Computed values

hexagonal ZnCo3 in No. 187, (11-20)-oriented surface, 3.8 Å film; r²SCAN; surface energy 2.11 J/m²
Sc5GeTe5 in C2/m, (100) surface, 6.0 Å film; r²SCAN; surface energy 1.02 J/m²
monoclinic Pd4PtRh in No. 12, (001)-oriented surface, 4.2 Å film; PET-MAD-S 1.6 (machine-learned potential); surface energy 1.82 J/m²
orthorhombic CoHfSi in No. 62, (010)-oriented surface, 3.8 Å film; HSE (remark: doubtful: it includes the strain energy of another functional's geometry); surface energy 2.61 J/m²
orthorhombic AuPt in No. 65, (100)-oriented surface, 6.9 Å film; r²SCAN+SOC; surface energy 1.90 J/m²
Ga2GeBi in I-42d, (110) surface, 10.6 Å film; r²SCAN+SOC (remark: doubtful: it includes the strain energy of another functional's geometry); surface energy 0.55 J/m²
monoclinic Fe13Si2 in No. 12, (100)-oriented surface, 11.3 Å film; SevenNet-l3i5 (machine-learned potential); surface energy 2.05 J/m²
tetragonal AlZnZr2 in No. 139, (100)-oriented surface, 4.3 Å film; r²SCAN; surface energy 1.66 J/m²